We ran r2SCAN meta-GGA on a substitutional Sb dopant paired with interstitial O in diamond-cubic germanium (#227) (at the experimental lattice parameters, charge state +1) and found that its Bader charge of Ge (one atom 1.7 Å from the defect's centre) is 0.58 e, its Bader charge of Ge (one atom 2.8 Å from the defect's centre) is 0.02 e, its Bader charge of Ge (one atom 3.0 Å from the defect's centre) is 0.01 e, its Bader charge of Ge (one atom 3.2 Å from the defect's centre) is 0.56 e, its Bader charge of Ge (one atom 3.5 Å from the defect's centre) is -0.01 e and its Bader charge of Ge (mean over 2 atoms 3.6 Å from the defect's centre) is 0.01 e.